Simulation summary

compound	system	theory	remark	+4/+2 transition level above the VBM of bixbyite In2O3 [eV]
C on O's site near the interface of amorphous Al2O3 on bixbyite In2O3(001)	2.5 Å into the bixbyite In2O3 from interface 1	r²SCAN	one site in one model; includes a wider rearrangement of the stack; the same calculation in HSE06 missed its lab check	1.50